DFT results

compound & symmetry & functional & result \\
\hline
Ce3In5 & Cmcm & r²SCAN & electrons per atom (filled shells, Ce 5d) 2.2; band centre from the Fermi level (filled shells, Ce 5d) -1.67 eV; electrons per atom (filled shells, Ce 4f) 1.1; band centre from the Fermi level (filled shells, Ce 4f) -0.45 eV; electrons per atom (filled shells, In 5s) 1.1; band centre from the Fermi level (filled shells, In 5s) -5.20 eV \\
Ru$_{2}$RhGa$_{3}$ & P4/mmm, tetragonal & r²SCAN & electrons per atom (filled shells, Ru 4d) 7.5; band centre from the Fermi level (filled shells, Ru 4d) -2.06 eV; electrons per atom (filled shells, Rh 4d) 8.4; band centre from the Fermi level (filled shells, Rh 4d) -2.66 eV; electrons per atom (filled shells, Ga 4s) 0.9; band centre from the Fermi level (filled shells, Ga 4s) -7.60 eV \\
Ba$_{2}$H$_{3}$F & Pmc2$_{1}$, orthorhombic & r²SCAN & electrons per atom (filled shells, Ba 5p) 6.0; band centre from the valence band top (filled shells, Ba 5p) -11.24 eV; electrons per atom (filled shells, H 1s) 1.7; band centre from the valence band top (filled shells, H 1s) -0.64 eV; electrons per atom (filled shells, F 2p) 5.8; band centre from the valence band top (filled shells, F 2p) -3.66 eV \\
Tl$_{3}$PbZn$_{2}$F$_{9}$ & P$\bar{3}$m1, trigonal & r²SCAN & electrons per atom (filled shells, Tl 6s) 1.9; band centre from the valence band top (filled shells, Tl 6s) -2.54 eV; electrons per atom (filled shells, Tl 6p) 0.5; band centre from the valence band top (filled shells, Tl 6p) -3.48 eV; electrons per atom (filled shells, Pb 6s) 1.8; band centre from the valence band top (filled shells, Pb 6s) -4.73 eV \\
Nb$_{3}$Co$_{3}$C & Fd$\bar{3}$m, cubic & r²SCAN & electrons per atom (filled shells, Nb 4d) 4.2; band centre from the Fermi level (filled shells, Nb 4d) -2.79 eV; electrons per atom (filled shells, Co 3d) 7.7; band centre from the Fermi level (filled shells, Co 3d) -2.69 eV; electrons per atom (filled shells, C 2p) 3.2; band centre from the Fermi level (filled shells, C 2p) -4.45 eV \\
NH$_{4}$Ti(C$_{2}$O$_{4}$)$_{2}$·2H$_{2}$O & P6$_{4}$22, hexagonal & r2SCAN+U+rVV10 & electrons per atom (filled shells, N 2p) 4.2; band centre from the valence band top (filled shells, N 2p) -8.20 eV; electrons per atom (filled shells, H 1s) 0.4; band centre from the valence band top (filled shells, H 1s) -8.42 eV; electrons per atom (filled shells, Ti 3d) 2.1; band centre from the valence band top (filled shells, Ti 3d) -2.78 eV \\
TiAuZn2 & F-43m & r²SCAN & electrons per atom (filled shells, Ti 3d) 3.3; band centre from the Fermi level (filled shells, Ti 3d) -2.23 eV; electrons per atom (filled shells, Au 5d) 9.6; band centre from the Fermi level (filled shells, Au 5d) -5.83 eV; electrons per atom (filled shells, Zn 3d) 10; band centre from the Fermi level (filled shells, Zn 3d) -8.01 eV \\
Ba$_{4}$CuZn$_{3}$ & Pmm2, orthorhombic & r²SCAN & electrons per atom (filled shells, Ba 5p) 6.0; band centre from the Fermi level (filled shells, Ba 5p) -14.31 eV; electrons per atom (filled shells, Cu 3d) 9.9; band centre from the Fermi level (filled shells, Cu 3d) -2.74 eV; electrons per atom (filled shells, Zn 3d) 10; band centre from the Fermi level (filled shells, Zn 3d) -7.17 eV \\